DFT results

Crystal  Symmetry  Case  Theory  Remark  Result  measured
C8H6N2O2S4  P-1  -  r2SCAN+D3(BJ)  -  calculated lowest direct bandgap 1.357 eV  -
Ge1 La6 Pb2  Amm2  -  DFT (PBEsol)  -  mean atomic volume 31.1 Å3/atom  -
YMn2Ga2 intermetallic  I4/mmm  -  SCAN+rVV10  not the ground state  net magnetization 1.44 μB/atom  -
Mg2P2O7  P21/c  -  r2SCAN meta-GGA  -  harmonic average of the effective mass of holes over crystal directions 3.062 m_0  -
Ti2InN (titanium indium nitride)  R3m  -4.5% biaxial strain in the (11-20) plane  r2SCAN meta-GGA  -  unit cell dimension c 20.25 Å; mass density 6.875 g cm⁻³; mean nearest-neighbour distance 2.231 Å; distance from indium to the closest atom in its first coordination shell 2.872 Å; longest center-to-vertex distance in the In coordination polyhedron 3.172 Å; lattice strain perpendicular to the (11-20) planes 3.532 %  unstrained Ti2InN (hexagonal, P63/mmc): density = 6.54 g/cm³ (X-ray density)
AgNi2IO6  R3  -2% biaxial strain in the (0001) plane  DFT (PBEsol)  not the ground state  largest on-site spin moment 1.544 μ_B; strain energy Es 7.194 meV/atom; mean biaxial stress (tension positive) -5.100 GPa  -
KAlSe2  I4/mcm  -2.4% biaxial strain in the (001) plane  HLE17  -  median of the optical transition energies 6.970 eV  -
As1 P3 Pd2 Sr1  Imm2  +1.6% biaxial strain in the (010) plane  r2SCAN meta-GGA  -  cell parameter a 5.777 Å; lattice constant b 6.928 Å; unit cell dimension c 7.236 Å; mass density 5.370 g cm⁻³; mean nearest-neighbour distance 2.422 Å; distance from arsenic to the closest atom in its first coordination shell 2.302 Å  -
WMo2TiSe8 (tungsten molybdenum titanium selenide)  P3m1  +3.6% uniaxial strain along [11-20]  optB86b-vdW  -  average DOS within approximately ±0.4 eV of the Fermi level 0.183 states/eV per atom  -
In4 N1 Sb3  R3m  at 1.5 GPa  r2SCAN meta-GGA  -  volume change -2.911 %  -
CaRuFeP2  I-4m2  -  DFT (PBEsol)  -  mean atomic volume 14.8 Å3/atom  -
Ca3ZnO (calcium zinc oxide)  Pm-3m  +2% biaxial strain in the (110) plane  r2SCAN meta-GGA  -  mean atomic volume 22.8 Å3/atom  -
As2 Ba3 Cr2 O5 Sc2  I4/mmm  -3% biaxial strain in the (100) plane  DFT (PBEsol)  -  mean atomic volume 16.6 Å3/atom  -
CrIrPd6  P4/mmm  -  PET-OMat-S (machine-learned potential)  -  elastic stiffness c44 83.90 GPa; VRH Poisson's ratio 0.259; longitudinal wave speed cL in a polycrystal 4.061 km/s; speed of sound (shear waves, polycrystal) 2.315 km/s; Debye temperature from elastic constants 311.7 K  -
Rb2AgBr7 (rubidium silver bromide)  I4/mmm  -  M06-SX  -  me* 0.35 m_0  -
ScMn2Al5 intermetallic  I4/mmm  +1.6% biaxial strain in the (001) plane  DFT (PBEsol)  -  average DOS within approximately ±0.4 eV of the Fermi level 0.488 states/eV per atom; largest on-site spin moment 2.226 μ_B; strain energy Es 5.926 meV/atom; mean biaxial stress (tension positive) 3.767 GPa  -